DFT results

rev-vdW-DF2 run on reaction MoCp2Cl2* + H* → MoCp2Cl* + HCl* on Mo(110) (remark: this method puts whole depositions too far uphill) finished: reaction energy with each species adsorbed separately = -0.80 eV
optB88-vdW//rev-vdW-DF2 run on reaction CH3OH* + F* → CH3O* + HF* on the Rh(111) surface (remark: not checked against measurements) finished: reaction energy with each species adsorbed separately = 0.05 eV
optB88-vdW//rev-vdW-DF2 run on O2* → 2 O* on C2H5-precovered Ru(10-15) (5.9 C2H5/nm²), slab area 1.35 × 10⁻¹⁴ cm² per cell (remark: not checked against measurements; it may split as it lands; the layer rearranges into a lower form than its reference; the layer has a lower arrangement that the search missed; the search may have missed a lower arrangement of the layer) finished: reaction energy with each species adsorbed separately = -3.49 eV
r²SCAN+rVV10 run on α-cristobalite SiO2(101) with 4.9 single silanols per nm², reaction O-Zr(C5H5)(NMe2)2* + NH2 → O-Zr(C5H5)(NMe2)(NMeCH2)* + NH3 (hydrogen abstraction by a radical; following O-H* + ZrCp(NMe2)3 → O-Zr(C5H5)(NMe2)2* + HNMe2; the grafted Zr is bonded to one O of the surface), 1.63 nm² cell (remark: not checked against measurements) finished: energy of reaction ΔEr (reactants and products both separated) = -0.82 eV, E_rxn at the preferred site among those considered (non-interacting reactants to non-interacting products) = -0.88 eV, reaction energy ΔEr before product desorption, referenced to the separated reactants = -1.51 eV, energy required to desorb the gaseous product = 0.69 eV